## Cd2Zn3S3Se2 [R3m], (11-20) surface, 4.0 Å film
GGA-PBEsol results
surface energy: 0.33 J/m²